formula & space group & case & theory & remark & apparent carrier concentration from the magnitude of the mean Hall coefficient at 295 K [×10²² cm⁻³] & Hall mobility at 295 K normalized to a 1 nm mean free path [cm2/V·s] \\
\hline
LaNi$_{2}$Sn$_{2}$ & I4/mmm & DFT-r2SCAN optimised crystal structure & LAK + Boltzmann transport with a constant mean free path & the same calculation in r2SCAN missed its lab check & 3.70 & 1.37 \\